According to r2SCAN+rVV10, WCl6 adsorbed on bare Ir(111) (coverage 0.98 per nm², intact) (remark: at best metastable, as a reacted form is lower in r2SCAN+rVV10) has a length of the shortest adsorbate-to-surface Cl-Ir bond of 2.35 angstrom, a length of the shortest adsorbate-to-surface W-Ir bond of 2.33 angstrom and a largest change in W-Cl bond length on adsorption of 0.309 angstrom.